{"compound": "corundum (alumina)", "system": "C–vacancy defect pair (C_Al–V_O), M_tot = 1 μ_B at q = +2, M_tot = 0 μ_B at q = +1", "method": "DD-r2SCAN", "remark": "one charge is never the lowest (negative U)", "trap level E_t − E_v (+/2+) [eV]": 3.83, "trap depth E_c − E_t (+/2+) [eV]": 6.32}
{"compound": "shorted MIM capacitor with a wurtzite GaN(0001) layer and SrVO3(001) electrodes (VO2 termination)", "system": "8 cation planes thick, cubic perovskite SrVO3 strained to fit the film, abrupt single-domain model, planes counted from the interface that the polarization points away from", "method": "r2SCAN+rVV10", "remark": "not checked against measurements; an electrode reconstructed", "average Bader charge of the cations in cation plane 1 [e]": 1.61, "average Bader charge of the cations in cation plane 2 [e]": 1.62, "average Bader charge of the cations in cation plane 3 [e]": 1.62, "average Bader charge of the cations in cation plane 4 [e]": 1.62, "average Bader charge of the cations in cation plane 5 [e]": 1.62, "average Bader charge of the cations in cation plane 6 [e]": 1.62}
{"compound": "m-zirconia", "system": "vanadium dopant on a Zr site, M_tot = 1 μ_B at q = 0, M_tot = 2 μ_B at q = -1", "method": "DD-r2SCAN + one-dimensional multiphonon theory with HSE06 coupling", "remark": "the carrier changes its orbital on the way; the host also self-traps holes; from an extrapolated curve; other routes probably dominate; such values missed their lab check badly, and real capture can be far faster", "hole-capture cross section of the -1 charge state at 300 K, direct multiphonon process [cm²]": 5.2e-21}
{"compound": "HMe-amd adsorbed on Al/Ru-terminated RuAl(110)", "system": "HMe-amd: N,N'-dimethylacetamidine", "method": "rev-vdW-DF2", "closest N(ads)–Al(surf) contact [Å]": 2.01, "closest N(ads)–Ru(surf) contact [Å]": 2.18, "closest C(ads)–Ru(surf) contact [Å]": 2.13, "length of the longest C-N bond within the adsorbed species [Å]": 1.49, "d(C–C) in the adsorbate [Å]": 1.52}
{"compound": "N2O on OH/H-terminated Ge(100)-(2×1), one of each per dimer, with the OH groups all on one side of the dimer row", "system": "coverage 0.78 per nm², reacted: split into N2 (unbound) and O (on Ge), 1 N-O bond opened", "method": "rev-vdW-DF2//r2SCAN+rVV10", "remark": "not checked against measurements; other products may be lower", "reaction energy for chemisorption from the gas, with reaction at the surface (negative = exothermic) [eV]": -3.00}
{"compound": "wurtzite aluminum nitride", "system": "Ga–Zn defect pair (Ga_Al–Zn_Al), charge -1, atom: Ga with 4 N at 1.91 to 1.96 Å, part of the defect", "method": "HSE06 ΔSCF on r2SCAN geometries", "remark": "such values missed their lab check, which had only other elements", "Ga 2p BE shift referenced to the gallium-on-aluminum defect with charge 0 [eV]": -0.61}
{"compound": "silicon-doped Zn2SnO4 (P4122) (Si on 3.12% of Zn sites, 7.7 × 10²⁰ Si atoms per cm³)", "system": "periodic supercell, dopant charge state q = 0, site next to 4 O, undoped r2SCAN cell parameters, site point group 2, SOC not included", "method": "LAK on r2SCAN geometries", "remark": "not checked against measurements; another form is close in energy, and other methods may prefer it", "Fermi level position above the conduction band edge of the undoped host in the rigid-band approximation (RBA) at the same electron count [eV]": 1.361, "N(E_F) of the undoped host with rigid bands filled to the same electron concentration [per eV per cm³]": 2.2e+21}
{"compound": "surface reaction CH3OH* → CH2OH* + H* over Ru(10-15) at a chd coverage of 1.2 per nm²", "system": "1.69 nm² cell, chd: 1,3-cyclohexadiene", "method": "harmonic transition-state theory on rev-vdW-DF2", "remark": "this method missed its lab check on clean surfaces' barriers", "log₁₀ of the forward rate constant k_f (s⁻¹) at 200 °C": 8.4, "log₁₀ of the forward rate constant k_f (s⁻¹) at 300 °C": 9.0, "log₁₀ of the forward rate constant k_f (s⁻¹) at 400 °C": 9.4, "log10 of the reverse rate constant in s⁻¹ at 300 °C, per site at unit coverages": 5.7}
{"compound": "amorphous InGaZnO_x (In/Ga/Zn molar ratio 10/1/1)", "system": "O atom (bonded to 2 In and 1 Ga; 2.71 Å from the defect) at an O vacancy with one H 2.5 Å away (charge -1; as H on metal; the missing O was bonded to 3 In and 1 Ga; the metals nearest to the vacant site are Ga at 1.6 Å, In at 2.1 Å, In at 2.2 Å, In at 2.4 Å and In at 3.6 Å)", "method": "HSE06 on r2SCAN geometries", "remark": "such values missed their lab check; a learned potential made the glass; the structure isn't a minimum in HSE06; metals trap two of the electrons, and in HSE06 such forms are almost never as stable as charge +1", "nuclear quadrupole coupling constant C_Q of ¹⁷O [MHz]": 3.84}
{"compound": "bare, unpassivated NiSi(010) (space group No. 62, Pnma setting, b shortest)", "system": "C atom (bonded to 2 H, N and C; one of 4 alike) of intact adsorbed Zr(NEtMe)4, at a coverage of 0.44/nm²", "method": "PBEsol ΔSCF on r2SCAN+rVV10 geometries", "remark": "its lab check passed, but had no case like this; the thin slab distorts; the surface is metastable, as it has a lower form; partly dissociated, with a bond stretched by over 18%; a charge-transfer final state, so the main line may lie higher", "C 1s binding energy (referenced to the Fermi level, calibrated to one measured line) [eV]": 286.09}
{"compound": "reaction SiH2I2* → SiH2I* + I* on Si-terminated CoSi2(111) precovered with 2.7 Me-amd per nm²", "system": "1.49 nm² cell, Me-amd: N,N'-dimethylacetamidinate", "method": "rev-vdW-DF2", "remark": "the layer has a lower arrangement that the search missed; the barrier may be too low, as DFT didn't follow the whole path", "d_TS(I-Si), breaking bond [Å]": 2.72, "ν_imag of the transition state (magnitude, slab frozen) [cm^-1]": 113, "q_Bader(ads) at the TS [e]": -0.37, "E_ZPE(TS) − E_ZPE(IS) [eV]": -0.03}
{"compound": "o-hafnium oxide", "space_group": "Pca2_1", "system": "Ti–H defect pair (Ti_Hf–H_i), charge -3, C1 symmetry, local vibrational mode: the highest of 3", "method": "HSE06 at r2SCAN's lattice", "harmonic frequency ω [cm^-1]": 1552}
{"compound": "amorphous In-Ga-O with In:Ga = 1:5", "system": "O atom (bonded to 3 Ga; to 1 In and 3 Ga without the defect; 2.58 Å from the defect) at interstitial H (charge -1; as a hydroxyl; nearest metals Ga at 2.3 Å, Ga at 2.6 Å, In at 2.7 Å, Ga at 2.8 Å and Ga at 3.1 Å)", "method": "r2SCAN", "remark": "not checked against measurements; a learned potential made the glass; metals trap two of the electrons, and in HSE06 such forms are almost never as stable as charge +1; without the cell's charged background, about 0.2 eV higher per unit of positive charge; with the core hole its sign may differ", "initial-state contribution to the O 1s binding energy shift from the average over O atoms in the defect-free film [eV]": -0.20, "initial-state O 1s core-level binding energy shift relative to the same atom in the defect-free structure [eV]": -0.73}
{"compound": "Si36O75H6 model of amorphous SiO2 with a 1:6 OH-to-Si ratio", "system": "reaction Si-OH + HBr → Si-Br + H2O of one molecule with one Si-OH bond, at one 1.62 Å bond picked for a low product, with the attacked Si bonded to 4 O, and the leaving O to 1 H and 1 Si at an angle of 118° to the bond, at the transition state", "method": "r2SCAN+rVV10", "remark": "the glass is a bond-switching model", "interatomic distance from the attacked Si center to the leaving-group O [Å]": 1.93, "d(Si–Br) between the attacked atom and the Br from the molecule [Å]": 2.43, "Br(molecule)–H(transferred) distance [Å]": 2.25, "leaving O–transferred H separation [Å]": 0.98}
{"compound": "C", "space_group": "Fd-3m", "system": "Os on C's site, charge +1, spin 1/2, about D2d symmetry, nucleus: C with 4 C at 1.52 to 1.56 Å, 2.58 Å from the atom with the most spin, mean of 4 alike", "method": "HSE06", "A_iso(¹³C) [MHz]": 36.7, "axial component b of the carbon-13 hyperfine tensor (A∥ = a + 2b) [MHz]": 4.14, "Voronoi spin population of the atom [electrons]": 0.031, "local s-channel spin population (PAW-sphere projection) [electrons]": 0.005, "l = 1 component of the spin population in the atom's PAW sphere [electrons]": 0.020}
{"compound": "a-SiO2 (4.1 OH/nm²)", "system": "band of the bend of OH bonded to Si (mixed with the motion of the slab's own bonds; the 3rd highest in wavenumber of 3 such; one mode per cell) at the reacting site before the step O-H* + Si(nPr)(OMe)3 → O-Si(nPr)(OMe)2* + MeOH, simulation cell of 1.5 nm²", "method": "rev-vdW-DF2", "remark": "not checked against measurements; one small patch, and a learned potential made the glass; less sure, as it couples to atoms that were held", "IR intensity per cell with the field normal to the surface [km/mol]": 22}